Calculated properties

Compound	Case	Functional	Remark	Log10 of the equilibrium fractional coverage by the intact molecule, ignoring reactions (250 °C)
amorphous SiO2 with 4.1×10¹⁴ OH/cm²	Mo(CO)6 adsorbed on a full inhibitor layer of trimethoxy(phenyl)silane (bound by SiPh(OMe)3 + H* → SiC8H11O2* + CH4O; 2.1 per nm²), supercell area 1.45 nm², p_gas = 10 Pa	transition-state theory on optB88-vdW//r2SCAN+rVV10	not checked against measurements; one patch of a glass that a learned potential made; the slab has a lower form; with estimated vibrations	-5.5
bare W(110) surface	(cyclopentadienyl)tris(dimethylamido)hafnium adsorbed on a full inhibitor layer of ethanol (bound by EtOH → C2H5O* + ½ H2; 6.7 per nm²), less one molecule per cell,, supercell area 1.48 nm², p_gas = 10 Pa	transition-state theory on rev-vdW-DF2//r2SCAN+rVV10	not checked against measurements; its electronic state is in doubt; the reference layer relaxed to a lower form; with estimated vibrations	-9.4
amorphous Si3N4 with 4.3 NH2 and 4.3 NH per nm²	H2 adsorbed on a full inhibitor layer of acetylacetone (enol) (bound by Hacac + NH2* → C5H7O2* + NH3; 3.4 per nm²), 1.16 nm² cell, gas at 10 Pa	transition-state theory on optB88-vdW//r2SCAN+rVV10	r2SCAN+rVV10 missed its lab check on layers' densities and losses; one patch of a glass that a learned potential made; the slab has a lower form	-7.4